At the rVV10 level, a neutral tungsten-site vacancy (site 2 of 2) in W2NbTaS8 (#156) (36-atom cell) shows a density of electronic states g(E) within roughly 0.4 eV on either side of the Fermi level of 0.411 states/eV per atom.
At the HSE06 level, zinc on the gold site in Au2Pd9Cr (#123) (1 in 4) (remark: not the ground state) shows a density of electronic states g(E) within roughly 0.4 eV on either side of the Fermi level of 0.589 states/eV per atom, a DOS spin polarization near E_F of -7.48 % and a maximum spin magnetic moment on a single atom of 3.518 Bohr magnetons.
At the r²SCAN level, FeCoNiB3 (Cm) shows a density of electronic states g(E) within roughly 0.4 eV on either side of the Fermi level of 0.398 states/eV per atom, a DOS spin polarization near E_F of -6.03 % and a maximum spin magnetic moment on a single atom of 1.645 Bohr magnetons.
According to HSE06, Co2YSi2 (#139) has a density of electronic states g(E) within roughly 0.4 eV on either side of the Fermi level of 0.238 states/eV per atom.
At the HSE06 level, neutral antisite copper on the magnesium sublattice in Cu3Pd3Mg2 (#47) (32-atom cell) shows a density of electronic states g(E) within roughly 0.4 eV on either side of the Fermi level of 0.200 states/eV per atom.
At the vdW-DF-cx level, lead on the indium site (11-fold site) in In5PtZr (#123) (1 in 20) shows a density of electronic states g(E) within roughly 0.4 eV on either side of the Fermi level of 0.485 states/eV per atom.
According to PBEsol+D3(BJ), FeSi-type AlPd has a density of electronic states g(E) within roughly 0.4 eV on either side of the Fermi level of 0.258 states/eV per atom.
According to r²SCAN, AgRhMg3 (#63) has a density of electronic states g(E) within roughly 0.4 eV on either side of the Fermi level of 0.370 states/eV per atom.
At the r²SCAN level, mercury on the gold site in Bi6AuPd3Sb2 (#148) (1 in 4) shows a density of electronic states g(E) within roughly 0.4 eV on either side of the Fermi level of 0.427 states/eV per atom.
According to r²SCAN+SOC, tellurium on the selenium site in PtLa4SeS2 (#10) (1 in 4) has a density of electronic states g(E) within roughly 0.4 eV on either side of the Fermi level of 0.644 states/eV per atom.
According to PBEsol, Sb substituting for As in Cu3AsTe4 (Pmn21) (1 in 4) has a density of electronic states g(E) within roughly 0.4 eV on either side of the Fermi level of 0.437 states/eV per atom.
At the HLE17 level, a neutral sulfur-site vacancy in SnAlS2 (#166) (28-atom cell) shows a density of electronic states g(E) within roughly 0.4 eV on either side of the Fermi level of 0.121 states/eV per atom.
At the PBEsol level, a neutral Rh vacancy in MgRh2NiC (P4/mmm) (30-atom cell) (remark: doubtful: the average over energy may be far from the value at the Fermi level itself, and can even change the other way) shows a density of electronic states g(E) within roughly 0.4 eV on either side of the Fermi level of 0.418 states/eV per atom.
According to BEEF-vdW, niobium on the scandium site in Co2TiSc (#123) (1 in 8) has a density of electronic states g(E) within roughly 0.4 eV on either side of the Fermi level of 0.825 states/eV per atom, a DOS spin polarization near E_F of 16.25 %, a total spin magnetic moment of the cell of 9.799 Bohr magnetons and a maximum spin magnetic moment on a single atom of 0.822 Bohr magnetons.
According to TM, palladium on the platinum site (site 1 of 2) in Al16Pt7Ti6 (#225) (1 in 7) has a density of electronic states g(E) within roughly 0.4 eV on either side of the Fermi level of 0.350 states/eV per atom.
According to LAK, MgFeO2 (P4/mmm) has a density of electronic states g(E) within roughly 0.4 eV on either side of the Fermi level of 0.499 states/eV per atom, a DOS spin polarization near E_F of -100 % and a maximum spin magnetic moment on a single atom of 3.685 Bohr magnetons.
According to r²SCAN+rVV10+SOC, Sr2Au4Ge3As (C222) has a density of electronic states g(E) within roughly 0.4 eV on either side of the Fermi level of 0.359 states/eV per atom.
According to rVV10, TiHfTaSe6 (P1) has a density of electronic states g(E) within roughly 0.4 eV on either side of the Fermi level of 0.437 states/eV per atom.
At the r²SCAN level, neutral antisite gallium on the copper sublattice in GaCu2La2 (#12) (35-atom cell) shows a density of electronic states g(E) within roughly 0.4 eV on either side of the Fermi level of 0.783 states/eV per atom.
At the OFR2 level, a neutral Sc-on-Pd antisite (12-fold site) in ScPd5S (P4/mmm) (28-atom cell) shows a density of electronic states g(E) within roughly 0.4 eV on either side of the Fermi level of 0.458 states/eV per atom.
At the BEEF-vdW level, Al2ZnLaSi (#107) shows a density of electronic states g(E) within roughly 0.4 eV on either side of the Fermi level of 0.465 states/eV per atom.
According to HSE06+D3(BJ), a neutral zirconium-site vacancy (site 4 of 4) in Zr4HfSe7Te3 (#156) (45-atom cell) has a density of electronic states g(E) within roughly 0.4 eV on either side of the Fermi level of 0.248 states/eV per atom.
According to PBEsol, W8Ta (#139) (remark: doubtful) has a density of electronic states g(E) within roughly 0.4 eV on either side of the Fermi level of 0.457 states/eV per atom.
According to LDA, Cu substituting for Pt in La2PtAuZn4 (Amm2) (1 in 4) has a density of electronic states g(E) within roughly 0.4 eV on either side of the Fermi level of 0.581 states/eV per atom.